BaSrHfSnO6 [F-43m] by r2SCAN => D_calc 7.33 g/cm^3, E_compound − E_competing phases 19 meV per atom, E_coh per atom 6.10 eV/atom
barium molybdenum oxide (BaMo3O10) [P2_1/c] by r2SCAN => total magnetic moment per atom 0.00 Bohr magnetons per atom
magnesium hafnium tin selenide (Mg2HfSn2Se8) [P2_12_12_1], interstitial Cu atom by r2SCAN+rVV10 (remark: may include the filling of a band) => binding energy of a single interstitial Cu atom 0.07 eV
yttrium indium oxide (Y2In4O9) [P-3c1] by a search for hops corrected in HSE06 (with a learned potential, which alone relaxed some or all structures) => lowest barrier to long-range interstitial Cu migration with the HSE06 hybrid functional 0.99 eV
LiTi16Ta5C14O9 [P1] by r2SCAN => D_calc 6.87 g/cm^3, E_compound − E_competing phases 27 meV per atom, E_coh per atom 7.21 eV/atom, electronic density of states at the Fermi level N(EF) 0.29 per eV per atom
titanium tantalum gold carbide (Ti6Ta3Au4C6) [R-3m] by r2SCAN => B0 199 GPa
LiAl5As4Te2 [Pmc2_1] by r2SCAN+rVV10 => atomic volume 24.7 Å³ per atom
intermetallic Sr8PtBi5 [I-4] by r2SCAN+rVV10 => formation energy per atom -1.03 eV/atom
(20-1) BeSnAsP surface [Cc] by r2SCAN => surface energy 0.91 J/m2
(101) intermetallic CsKPd surface [Pnma] by r2SCAN => surface energy 0.21 J/m2
intermetallic CaMgPt6 [Fm-3m] by r2SCAN => D_calc 16.03 g/cm^3, E_compound − E_competing phases 116 meV per atom, E_coh per atom 5.34 eV/atom, electronic density of states at the Fermi level N(EF) 0.98 per eV per atom
BiRhTi4Sn14O40 [P-1] by r2SCANh => D_calc 6.66 g/cm^3
Li2CaMgAl2N4 [P-1] by r2SCAN => B0 115 GPa
MgZnGeSeBrCl3 [Pm] by HSE06 => theoretical bandgap energy 2.88 eV
lithium palladium hydride (Li2Pd5H3) [I4/mmm] by r2SCAN => atomic volume 10.8 Å³ per atom
barium iridium arsenide (BaIrAs2) [P2_1/m], (100) surface by r2SCAN => E_vac − EF 3.34 eV
zinc rhodium telluride (Zn15RhTe16) [I-42m] by r2SCAN+rVV10 => formation energy per atom -0.46 eV/atom
B20 CrGe by PBEsol => total magnetic moment per atom 0.36 Bohr magnetons per atom
GaHf2AsSeS [P-4m2], compare: mixture by BEEF-vdW => BEEF-vdW formation energy -0.975 eV/atom, Bayesian error estimate for the energy of formation (BEEF-vdW) 0.129 eV/atom, uncertainty in the energy above the competing-phase mixture 50 meV per atom, ensemble probability of stability against decomposition into its competing phases 10 %
Ca2LaYGa2O8 [Pmc2_1] by r2SCAN => D_calc 5.50 g/cm^3, E_compound − E_competing phases 77 meV per atom, E_coh per atom 5.90 eV/atom
BeGaSiBN4 [I-4] by HSE06 => theoretical direct band gap 4.77 eV, theoretical band gap including spin-orbit coupling 4.76 eV
(0001) CaMnTeO6 surface [P312] by r2SCAN+U => E_vac − E_VBM 5.05 eV
NaTaTe2 [P21/m] by HSE06 => theoretical bandgap energy 0.00 eV
lithium gadolinium molybdenum oxide (LiGdMo2O8) [P2/c], (100) surface, alt. termination by r2SCAN (remark: perhaps lowered by a distortion) => surface energy 0.54 J/m2
Na2Ba2(O2)3 [P21/c] by r2SCAN => formation energy per atom -1.70 eV/atom
WTeS [Pnnm] by r2SCAN+rVV10 => formation energy per atom -0.48 eV/atom
barium calcium tin oxide (Ba7Ca8SnO16) [Pmn2_1], compare: mixture by LDA against the same mixture relaxed again => formation energy with respect to competing phases (LDA) 79 meV per atom
intermetallic LiCaPtIn [Cmc2_1] by r2SCAN => atomic volume 21.8 Å³ per atom
vanadium palladium carbide (V4Pd2C3) [P-3m1] by LDA => D_calc 8.03 g/cm^3, E_compound − E_competing phases 39 meV per atom, electronic density of states at the Fermi level N(EF) 0.60 per eV per atom
radium tantalum oxide (Ra3Ta4O12) [Im-3m] by r2SCAN => D_calc 9.74 g/cm^3, E_coh per atom 6.80 eV/atom, electronic density of states at the Fermi level N(EF) 0.186 per eV per atom
Lu15ScTi7GeO40 [P1] by r2SCANh => theoretical bandgap energy 4.46 eV
La2MgSi2 [Cmmm] by r2SCAN => B0 56 GPa